We ran transition-state theory on rev-vdW-DF2//r2SCAN+rVV10 (no better than guessing on published processes) on the initial uptake of tricarbonyl(2,3-dimethylbutadiene)ruthenium after the inhibitor (dimethylamino)trimethylsilane (100 Pa; a full layer wherever it stays) on clean ruthenium (0001) versus OH-terminated amorphous SiO2 (4.1 OH/nm²) (10 Pa precursor partial pressure) (remark: this method missed its lab check on sticking probabilities; first steps on ideal surfaces, not a film's selectivity; one patch of a glass that a learned potential made; the slab has a lower form; this approach missed its lab check on selectivity; uptake on Ru(0001) is rough; uptake on SiO2 is rough) and found that its log10[uptake rate on Ru(0001) / uptake rate on SiO2] at 150 °C is 29.7 and its log10[uptake rate on Ru(0001) / uptake rate on SiO2] at 250 °C is 24.2.